Computed values

Formula  Method  Formation energy per atom [eV per atom]  experiment
FeSi-type rhenium monosilicide  r²SCANh  -0.34  formation enthalpy = -42.6 kJ/mol (298 K)